GGA-PBEsol predicts that the (11-20) surface of Cu37Ga9Si6 [R3m] has an E_surf of 1.31 J/m^2.

r2SCAN+rVV10 predicts that monoclinic CuGe₂AsTe [P2₁/c] has a mass per unit volume of 5.71 g/cc, a decomposition energy (negative if stable) of 52 meV atom⁻¹, an energy of cohesion of 3.58 eV atom⁻¹ and an electronic DOS g(E_F) of 0.13 per eV per atom.

r²SCAN predicts that tetragonal Au₅Ta₃Mg₄ [P4/mmm] has a mass per unit volume of 12.71 g/cc, a decomposition energy (negative if stable) of 34 meV atom⁻¹, an energy of cohesion of 4.40 eV atom⁻¹ and an electronic DOS g(E_F) of 0.40 per eV per atom.

r²SCAN gives orthorhombic RhAcLa₂O₇ [Cmcm] (remark: the magnetic order is undecided) a maximum local magnetic moment of 0.90 Bohr magnetons, a saturation magnetic polarisation J_s of 0.14 T and an energy advantage of parallel spin alignment over the best alternative arrangement of 0.0 meV per magnetic atom.

r²SCAN predicts that GaGe2Si4As [I-4] (temperature: 300) has a r2SCAN Boltzmann-transport lattice thermal conductivity κ_l along the best-conducting direction at 300 K of 86.31 W/m-K, a mean κ_lat at 300 K with no phonon–isotope scattering (r2SCAN phonon BTE) of 99.54 W/m-K, a four-phonon (4ph) share of scattering among the phonons responsible for heat transport at 300 K from the Peierls–Boltzmann equation in r2SCAN of 10.4 %, a cutoff MFP giving half of the total lattice thermal conductivity at 300 K by the BTE with the r2SCAN meta-GGA of 505.6 nm, a r2SCAN phonon thermal conductivity in the a direction at 300 K from Boltzmann transport theory of 86.31 W/m-K and a κ_L along b at 300 K (r2SCAN, phonon BTE) of 86.31 W/m-K.

HSE06+D3 predicts that monoclinic GaSbCl₆ [P2₁/c] has a total magnetic moment per atom of 0.00 μ_B/atom.

r2SCAN+U gives cubic Cu₃TlO₂ [F4̄3m] a mean atomic volume of 18.2 Å^3/atom.

HSE predicts that tetragonal ZnMgGeO₄ [P4₁22] (carriers: electrons) has a minimum eigenvalue of the electron effective mass tensor at the HSE06 level of 0.32 m0, a HSE06 electron effective mass along the heaviest direction of 0.33 m0, an electron density-of-states effective mass (HSE06) of 0.32 m0, an assured HSE06 electron DOS effective mass of 0.32 m0, an electron complexity factor (HSE06) of 1 and an assured n-type complexity factor calculated with the HSE06 hybrid functional of 1.